Computed values

clean (010)-oriented NiSi surface (Pnma convention, b shorter than a and c), surface Ni atom (bonded to 4 Si, and to F of the adsorbate; 0.1 Å above the adsorbate-free surface's top heavy atom) beside intact adsorbed WF6, adsorption density 0.89 nm⁻² | r2SCAN on r2SCAN+rVV10 geometries (remark: the thin slab distorts; the surface is metastable, as it has a lower form; partly dissociated, with a bond stretched by over 18%; at best metastable, as a reacted form is lower) | Bader atomic charge q(Ni) in the electronic ground state: -0.33 e | Bader charge on Ni in the core-hole state, including the charge of the hole: 0.05 e